Computed values

| Formula | Space group | Case | Functional | Remark | Result |
|---|---|---|---|---|---|
| missing N atom near the interface of a SiO2 film on GaN(1-100) | - | 6.2 Å into the GaN from interface 1, at a site bonded to 4 Ga | HSE06 | one site in one model; this method missed its lab check | ε_vert(0→-1) − E_VBM(GaN) 3.77 eV; energy gained by relaxing the defect in charge state -1 from the geometry of charge state 0 0.69 eV; ε_vert(-1→0) − E_VBM(GaN) 2.32 eV; energy gained by relaxing the defect in charge state 0 from the geometry of charge state -1 0.75 eV; mass-weighted displacement ΔQ between charge states 0 and -1 3.2 amu^½ Å |
| niobium nitride (NbN) | #225 | under a constant hydrostatic tension of 2 GPa, in shear on (110) along [1-10], other stresses relaxed, stress and strain counted from the hydrostatic state | r2SCAN | in r2SCAN the structure is unstable, or nearly so, even before it's strained | enthalpy change on shearing to 1.4% strain at constant pressure 1.8 meV/atom; enthalpy change on shearing to 3.5% strain at constant pressure 10.7 meV/atom; enthalpy change on shearing to 7% strain at constant pressure 40.1 meV/atom; enthalpy change on shearing to 10.5% strain at constant pressure 84.9 meV/atom; enthalpy change on shearing to 14% strain at constant pressure 138.6 meV/atom; enthalpy change on shearing to 17.5% strain at constant pressure 195.9 meV/atom |
| Pt2Al3 | P-3m1 | free-standing 0.81 nm diameter [0001] nanowire, 17 atoms per repeat, as Al10Pt7, 300 K, current along the wire | PBEsol + non-self-consistent spin-orbit coupling on rescaled r2SCAN geometries | not checked against measurements | ballistic conductance 3.38 G₀; G_ballistic/A 0.504 ×10¹⁵ S/m²; Sharvin conductance per unit area relative to the bulk value 1.65; σ/σ_bulk (same constant τ) 0.817 |
| amorphous In2O3 | - | nearest metal to an H on metal at an O vacancy holding one H (charge -1; with two electrons trapped on metals) | r2SCAN | such values missed their lab check, which had only other elements; a learned potential made the glass; most sites may ionize in a larger cell; some sites aren't minima in HSE06; some sites include a lasting rearrangement of the glass; most sites are probably less stable than at charge +1 | ¹¹⁵In NMR quadrupolar coupling magnitude abs(C_Q), averaged over 9 In sites 286 MHz; magnitude of the ¹¹⁵In NQCC C_Q, lowest of 9 In-occupied sites 139 MHz; ¹¹⁵In nuclear quadrupole coupling constant C_Q (absolute value, maximum over 9 indium sites) 442 MHz; variability (1 SD) in the magnitude of the ¹¹⁵In QCC (C_Q) across 9 In-occupied sites 99 MHz; size of the quadrupole coupling C_Q of ¹¹⁵In, mean over the 4 sites where it's bonded to 4 O and 1 H 309 MHz; size of the quadrupole coupling C_Q of ¹¹⁵In, mean over the 4 sites where it's bonded to 5 O and 1 H 283 MHz |